With DD-PBE0 on HSE06 geometries, we obtain for the Mg-Si pair (Mg_Zr–Si_Zr) in monoclinic zirconium oxide (charge -1, spin 1/2, about C1 symmetry, nucleus: Zr with 7 O at 2.09 to 2.19 Å, 2.09 Å from the atom with the most spin) (remark: this charge is never the stable one) an e²qQ/h (⁹¹Zr) of -33.8 MHz and a net unpaired spin inside the atomic Voronoi polyhedron of -0.018 electrons.